## monoclinic yttrium cobalt oxide (YCo3O6) (C2/m), point defect Ir_{Co} (site 1 of 2), sublattice concentration 1/9
DFT (PBEsol) results
ΔE_sub: 2.04 eV

## chalcopyrite CuGaTe2, point defect Ge_{Cu}, sublattice concentration 1/16
N12 results
remark: doubtful: it includes the strain energy of another functional's geometry
ΔE_sub: 1.76 eV

## tetragonal CaCuBi2 intermetallic (P4/nmm), point defect Sn_{Bi} (8-fold site), sublattice concentration 1/16
r2SCAN meta-GGA results
ΔE_sub: 0.25 eV

## monoclinic PdIn intermetallic (C2/m), point defect Hg_{In} (next to 5 In and 6 Pd), sublattice concentration 1/15
r2SCAN meta-GGA results
ΔE_sub: 0.76 eV

## BiIO4 (Pca21), H substituting for O (site 2 of 4), 1 in 16
HSE06+D3(BJ) results
remark: doubtful: it includes the strain energy of another functional's geometry
ΔE_sub: 3.43 eV

## ScRhNiZn (F-43m), Co substituting for Ni, 1 in 8
rev-vdW-DF2 results
remark: doubtful: it includes the strain energy of another functional's geometry
ΔE_sub: 0.25 eV

## triclinic Ag2CdZn3Ga2S8 (P1), point defect Ti_{Ga} (site 2 of 2), sublattice concentration 1/4
HSE06 hybrid DFT results
ΔE_sub: -1.16 eV

## Hf2Sn2S3Se5 (P3m1), Bi substituting for Se (site 3 of 5), 1 in 15
r2SCAN+D3(BJ) results
ΔE_sub: 3.15 eV

## rhombohedral MgCd5S2Se4 (R3), point defect As_{Se} (next to 3 Cd and 1 Mg), sublattice concentration 1/8
r2SCAN meta-GGA results
ΔE_sub: 2.46 eV

## rhombohedral BaB2GeO6 (R-3), point defect P_{O}, sublattice concentration 1/24
SevenNet-0 (machine-learned potential) results
ΔE_sub: 5.83 eV

## Sn3SeTe2 (P-3m1), S substituting for Se, 1 in 4
HSE06 hybrid DFT results
remark: doubtful: it includes the strain energy of another functional's geometry
ΔE_sub: 0.11 eV

## chalcopyrite ZnGeAs2 (I-42d), Ir substituting for Zn, 1 in 8
DFT (PBEsol) results
remark: doubtful
ΔE_sub: 1.20 eV

## orthorhombic Ti2Ru3Ir3Al4 intermetallic (Imm2), point defect Co_{Ir} (next to 6 Al, 4 Ir, 2 Ru and 2 Ti), sublattice concentration 1/6
HSE06 hybrid DFT results
ΔE_sub: 1.75 eV

## cubic HfFe4Al intermetallic (F-43m), point defect W_{Hf}, sublattice concentration 1/4
HSE06 hybrid DFT results
remark: doubtful: it includes the strain energy of another functional's geometry
ΔE_sub: 1.45 eV

## Y6AsN2S2 (C2/m), Sc substituting for Y (site 1 of 2), 1 in 24
r2SCAN meta-GGA results
ΔE_sub: 0.29 eV

## ScHfRuCo (F-43m), Ni substituting for Co, 1 in 8
HSE06 hybrid DFT results
remark: doubtful: the cells may be in different spin or electronic states, so their differences needn't come from the stated change
ΔE_sub: -4.35 eV

## monoclinic La3Ru2Sn7 intermetallic (P2/m), point defect Ga_{Sn} (site 2 of 4), sublattice concentration 1/14
HSE06 hybrid DFT results
ΔE_sub: 0.17 eV

## hexagonal Ti2NAs (P63/mmc), point defect Pb_{Ti}, sublattice concentration 1/16
HSE06 hybrid DFT results
ΔE_sub: 7.41 eV

## tetragonal MgZr2In intermetallic (P4/mmm), point defect Pb_{Mg}, sublattice concentration 1/8
DFT-LDA results
remark: doubtful: it includes the strain energy of another functional's geometry
ΔE_sub: -0.29 eV

## 2H-MoS2 (P63/mmc), Ge substituting for Mo, 1 in 8
r2SCAN+rVV10 results
ΔE_sub: 5.35 eV

## trigonal Hf2Zr2S7Se (P3m1), point defect Br_{S} (site 1 of 7), sublattice concentration 1/28
r2SCAN+D3(BJ)-ATM results
ΔE_sub: 0.21 eV

## Ca4BiTe2Br (I4/mmm), Se substituting for Te, 1 in 10
r2SCAN+D4 results
ΔE_sub: -0.64 eV

## Nb2PtSi2 (P4/mbm), Au substituting for Pt, 1 in 6
r2SCAN+rVV10 results
ΔE_sub: 1.68 eV

## monoclinic HfTiGe2O8 (Cm), point defect F_{O} (site 4 of 8), sublattice concentration 1/24
r2SCAN+rVV10 results
ΔE_sub: 0.18 eV

## chalcopyrite CuAlTe2, point defect Na_{Al}, sublattice concentration 1/8
r2SCAN+rVV10 results
ΔE_sub: 0.81 eV

## orthorhombic lithium rhodium hydride (Li3RhH4) (Cmcm), point defect Co_{Rh}, sublattice concentration 1/8
r2SCAN+rVV10 results
ΔE_sub: 1.40 eV

## CaF2 (Fm-3m), Ti substituting for Ca, 1 in 16
DFT-LDA results
remark: doubtful: it includes the strain energy of another functional's geometry
ΔE_sub: 4.29 eV

## Ba5Ga5Si (P-6m2), Sb substituting for Si, 1 in 4
r2SCAN meta-GGA results
remark: doubtful
ΔE_sub: -2.27 eV

## LaZnSbS (R-3m), P substituting for Sb, 1 in 8
DFT (PBEsol) results
ΔE_sub: -0.09 eV

## orthorhombic ordered AlP0.5As0.5 (C222), point defect Te_{As} (site 1 of 2), sublattice concentration 1/12
DFT (PBEsol) results
remark: doubtful
ΔE_sub: 0.88 eV

## cubic aluminum antimonide (AlSb) (F-43m), point defect Hf_{Al}, sublattice concentration 1/27
r2SCAN+D3(BJ) results
remark: doubtful: it includes the strain energy of another functional's geometry
ΔE_sub: 1.69 eV

## orthorhombic cesium beryllium bromide (CsBeBr3) (Cmc21), point defect Te_{Br} (next to 2 Be), sublattice concentration 1/18
SCAN results
remark: doubtful: it includes the strain energy of another functional's geometry
ΔE_sub: 2.76 eV